{"formula": "Ba2CaSnSeS3", "sg": "Pm", "xc": "GGA-PBEsol", "remark": "doubtful: the cell and its end members may not have kept one structure", "mixing enthalpy with respect to P2/m Ba2CaSnSe4 and P2/m Ba2CaSnS4 [meV per atom]": 6.217}
{"formula": "Ba2CaSnSe2S2", "sg": "P2/m", "xc": "r²SCAN", "remark": "doubtful: the cell and its end members may not have kept one structure", "mixing enthalpy with respect to P2/m Ba2CaSnSe4 and P2/m Ba2CaSnS4 [meV per atom]": 15.50}